Zr2Al2O7 in the amorphous state, reaction Zr-O + NH3 → Zr-NH2 + H-O of one molecule with one Zr-O bond, mean over 3 typical bonds by r2SCAN on r2SCAN+rVV10 geometries (remark: the same calculation in r2SCAN+rVV10 missed its lab check on reaction energies; a learned potential made the glass; the search is unsure in glasses with a metal; at some sites the attacked bond doesn't fully break; at some sites it includes a lasting rearrangement of the glass) => product-state energy with the free molecule plus empty glass as the zero of energy (negative = more stable) 2.70 eV
*CH3CCH → *CH2CCH + *H on the Co/Si-terminated CoSi2(110) facet by r2SCAN+rVV10//rev-vdW-DF2 (remark: not checked against measurements) => ΔE_rxn (species adsorbed separately) 0.56 eV
ZnO(0001) (wurtzite, hydroxylated, 5.6 bridging OH per nm²), reaction O-H* + O-ZnCl* → (O)2Zn* + HCl (later ligand exchange; following O-H* + ZnCl2 → O-ZnCl* + HCl; the grafted Zn is bonded to one O and one OH of the surface), 1.08 nm² cell by RPBE//r2SCAN+rVV10 (remark: not checked against measurements; the polar slab has an unscreened field) => reaction energy ΔE with the products at infinite separation 2.10 eV, ΔE (reaction, separated products, best site found) 2.12 eV, energy of reaction to the adsorbed products, without desorption 2.19 eV, desorption energy E_des of the gaseous product -0.08 eV
biaxially strained GaAs(110) (+3.0% in plane, otherwise clean), reaction CH3* + H* → CH4(g) (recombinative desorption) at two bonded surface atoms (Ga-CH3 and As-H), 1.44 nm² cell by RPBE//r2SCAN+rVV10 (remark: not checked against measurements) => reaction energy with products at infinite separation -0.60 eV, pre-desorption reaction energy (to adsorbed products) -0.48 eV, E_des of the gaseous product -0.12 eV
elementary step Si3H8* → SiH3SiH2SiH2* + H* on the Si-terminated (110) surface of Mo3Si at a preadsorbed Si coverage of 8.9 nm⁻², 1.35 nm² cell by RPBE//rev-vdW-DF2 (remark: not checked against measurements) => ΔE_rxn (species adsorbed separately) -0.59 eV
reaction Hf(N(CH3)2)3(NH3)(Cp)* → Hf(N(CH3)2)3(Cp)* + NH3* on Hf/N-terminated HfN(100) by RPBE//rev-vdW-DF2 (remark: this method puts whole depositions too far uphill) => ΔE_rxn (species adsorbed separately) -0.38 eV
reaction H2* → 2 H* on Al-terminated θ-CuAl2(001) precovered with 7.5 I per nm², 1.46 nm² cell by optB88-vdW//rev-vdW-DF2 (remark: not checked against measurements; the surface itself rearranges; may include a further rebuilding of the surface) => ΔE_rxn (species adsorbed separately) 0.31 eV
β-Si3N4 (0001) surface with NH2 and NH densities of 6.0 and 6.0 nm⁻², respectively, reaction N-H* + MnCp2 → N-Mn(C5H5)* + CpH (first ligand exchange), 1.50 nm² cell by rev-vdW-DF2//r2SCAN+rVV10 (remark: not checked against measurements) => E_rxn (separated products vs. separated reactants) 0.24 eV, reaction energy at the most stable site found, from separated reactants to separated products -0.18 eV, reaction energy to the adsorbed product state, referenced to the separated reactants, before desorption 0.16 eV, E_des of the gaseous product 0.08 eV
amorphous As2Se3, reaction As-Se + NH3 → As-NH2 + H-Se of one molecule with one As-Se bond, mean over 3 typical bonds by r2SCAN+rVV10 (remark: this method missed its lab check on reaction energies; a learned potential made the glass; at some sites the attacked bond doesn't fully break) => product-state energy with the free molecule plus empty glass as the zero of energy (negative = more stable) 1.17 eV
the reaction Mo((CH3)3CNH)((CH3)3CN)(NH2)* → Mo((CH3)3CNH2)((CH3)3CN)(NH)* on Mo/N-terminated β-Mo2N(001) by r2SCAN+rVV10//rev-vdW-DF2 (remark: this method puts whole depositions too far uphill; the program warned about an electronic state) => ΔE_rxn (species adsorbed separately) 0.78 eV
elementary step TiI4(ads) + SiCl3(ads) → TiI3(ads) + SiCl3I(ads) on Si/Ti-terminated C54 TiSi2(131) (a < b < c axis setting) by optB88-vdW//rev-vdW-DF2 (remark: this method puts whole depositions too far uphill; an adsorbate has partly split) => ΔE_rxn (species adsorbed separately) 0.56 eV
decomposition of surface-bound CHCCHCHCCH to surface-bound CHCCHCHCC and hydrogen adatom on Rh(100) by optB88-vdW//rev-vdW-DF2 (remark: not checked against measurements) => ΔE_rxn (species adsorbed separately) 0.14 eV
reaction Zr(CH3O)* + H* → Zr* + CH3OH* on Al-terminated D023-ZrAl3(110) by RPBE//rev-vdW-DF2 (remark: this method puts whole depositions too far uphill) => ΔE_rxn (species adsorbed separately) 1.86 eV
the reaction CH2C(O)CHC(O)O* → CH2C(O)CHCO* + O* on Pt(111) by optB88-vdW//rev-vdW-DF2 (remark: not checked against measurements) => ΔE_rxn (species adsorbed separately) 0.20 eV
the reaction IrO2* → IrO* + O* on Ir(100) by optB88-vdW//rev-vdW-DF2 (remark: this method puts whole depositions too far uphill) => ΔE_rxn (species adsorbed separately) -0.73 eV
CNH(a) → NH(a) + C(a), RuAl(110), Al/Ru termination by r2SCAN+rVV10//rev-vdW-DF2 (remark: not checked against measurements; the slab's lower magnetic state isn't used) => ΔE_rxn (species adsorbed separately) -0.76 eV
SnO2 in the amorphous state, reaction Sn-O + HBr → Sn-Br + H-O of one molecule with one Sn-O bond, at one 2.06 Å bond picked as typical, with the attacked Sn bonded to 5 O, and the leaving O to 3 Sn at angles of 119° and 131° to the bond by r2SCAN on r2SCAN+rVV10 geometries (remark: the same calculation in r2SCAN+rVV10 missed its lab check on reaction energies; a learned potential made the glass; other bonds change too; the search is unsure in glasses with a metal; the molecule falls apart with no barrier) => product-state energy with the free molecule plus empty glass as the zero of energy (negative = more stable) 3.32 eV
the reaction SiH2Cl2* → SiHCl2* + H* on Si-terminated MnP-type RhSi(011) (axes b < a < c) precovered with 8.8 Cl per nm², 1.58 nm² cell by rev-vdW-DF2 (remark: not checked against measurements; the layer rearranges into a higher form than its reference, and a lower one may exist; an adsorbed state may be short-lived) => ΔE_rxn (species adsorbed separately) -0.41 eV
hydroxylated monoclinic HfO2(-111), with 2.3 terminal OH, 2.3 bridging OH and 2.3 H2O per nm², reaction O-H* + Si2Cl6 → O-Si(SiCl3)Cl2* + HCl (first ligand exchange; SiCl3 = trichlorosilyl), 1.31 nm² cell by rev-vdW-DF2//r2SCAN+rVV10 (remark: not checked against measurements; other bonds change too) => energy of reaction ΔE_r (reactants and products both separated) -0.59 eV, ΔE_rxn from separated reactants to products still adsorbed on the surface -1.11 eV, desorption energy E_des of the gaseous product 0.51 eV
CCC(a) → C2(a) + C(a) on Ru(10-15) precovered with 14.8 × 10¹⁴ O atoms/cm², 1.35 nm² cell by r2SCAN+rVV10//rev-vdW-DF2 (remark: not checked against measurements; the surface itself rearranges; the layer rearranges into a higher form than its reference, and a lower one may exist; the search may have missed a lower arrangement of the layer) => ΔE_rxn (species adsorbed separately) -0.74 eV
reaction CHCHC* → CHC* + CH* on Ni-terminated δ-Ni2Si(100) (axes b < a < c) precovered with 15.3 Si per nm², 1.05 nm² cell by r2SCAN+rVV10//rev-vdW-DF2 (remark: not checked against measurements) => ΔE_rxn (species adsorbed separately) -0.12 eV
surface reaction SiH3SiH2SiH2_ads → SiH2SiH2_ads + SiH3_ads at the Si/Ti-terminated (0001) surface of Ti5Si3 by r2SCAN+rVV10//rev-vdW-DF2 (remark: not checked against measurements; run without spin, with rev-vdW-DF2's change with spin added; the program warned about an electronic state; an adsorbate has partly split) => ΔE_rxn (species adsorbed separately) -1.30 eV
Si(100)-(2×1) passivated with one I per dimer atom (two per dimer), etch step (*Si)2(*SiI)SiI + Br(g) → (*Si)2SiIBr + *SiI• (Br• breaking the Si-Si dimer bond), 1.18 nm² cell by RPBE//r2SCAN+rVV10 (remark: not checked against measurements; a ligand bridges two atoms, which the equation doesn't show; includes the strain of a crowded layer; without the halogen atom's spin-orbit coupling) => energy of the product relative to the separated reactants 1.10 eV
Ge(100)-(2×1) passivated with one Br per dimer atom (two per dimer), etch step (*Ge)GeBr3 + F(g) → *Ge• + GeBr3F(g) (F• breaking the last Ge-Ge back bond; once the site has reacted with 2 Br2), 1.28 nm² cell by HSE06-D3(BJ)//r2SCAN+rVV10 (remark: not checked against measurements; includes the strain of a crowded layer; other bonds change too) => reaction energy at infinite separation of both reactants and products -4.75 eV, reaction energy to the adsorbed products, referenced to the separated reactants, excluding desorption -5.32 eV, desorption energy (E_des) of the gas-phase product 0.56 eV
bare α-quartz SiO2(0001), closed by siloxane bridges, reaction Sn(NMe2)4 → Sn(NMe2)3* + NMe2* (dissociative adsorption), 1.44 nm² cell by rev-vdW-DF2//r2SCAN+rVV10 (remark: not checked against measurements; another bond may react more easily; may be largely strain) => E(product) − E(separated reactants) 2.72 eV
reaction Ni(CH3CH(CH2)CH3)(tmeda)Cl* + H* → Ni(tmeda)Cl* + CH3CH(CH3)CH3* on Al-terminated NiAl(100), tmeda: tetramethylethylenediamine by rev-vdW-DF2 (remark: this method puts whole depositions too far uphill) => ΔE_rxn (species adsorbed separately) -2.69 eV
bare Cu2O(111), reaction WF6 → WF5* + F* (dissociative adsorption), 1.24 nm² cell by RPBE//r2SCAN+rVV10 (remark: not checked against measurements; this state isn't the lowest in HSE06) => ΔE_rxn relative to the separated reactants, best site found -1.01 eV
In2O3 in the amorphous state, reaction In-O + H2 → In-H + H-O of one molecule with one In-O bond, lowest found in a search over such bonds by r2SCAN on r2SCAN+rVV10 geometries (remark: the same calculation in r2SCAN+rVV10 missed its lab check on reaction energies; a learned potential made the glass; the search is unsure in glasses with a metal; reducing the cations instead may be far more favourable; the attacked bond doesn't fully break) => product-state energy with the free molecule plus empty glass as the zero of energy (negative = more stable) -0.32 eV
elementary step AlClI2* + * → AlClI* + I* on Ni2Al3(10-11) with Al termination by RPBE//rev-vdW-DF2 (remark: this method puts whole depositions too far uphill) => ΔE_rxn (species adsorbed separately) -0.21 eV
surface reaction SiF3CH3* → CH3* + SiF3* on tetragonal MoSi2(110) (Mo/Si termination) by optB88-vdW//rev-vdW-DF2 (remark: not checked against measurements) => ΔE_rxn (species adsorbed separately) -0.16 eV
TeO2 in the amorphous state, reaction Te-O + HF → Te-F + H-O of one molecule with one Te-O bond, mean over 3 typical bonds by r2SCAN+rVV10 (remark: this method missed its lab check on reaction energies; a learned potential made the glass; many such bonds gave no path; at some sites the attacked bond doesn't fully break) => product-state energy with the free molecule plus empty glass as the zero of energy (negative = more stable) 0.01 eV
WSi2(112) surface reaction WO2* → WO* + O* (tetragonal structure, Si-terminated slab, 16.9 at./nm² of preadsorbed Si), 1.24 nm² cell by rev-vdW-DF2 (remark: this method puts whole depositions too far uphill; the surface itself rearranges; an adsorbed state may be short-lived; the layer rearranges into a lower form than its reference; the layer has a lower arrangement that the search missed) => ΔE_rxn (species adsorbed separately) -1.05 eV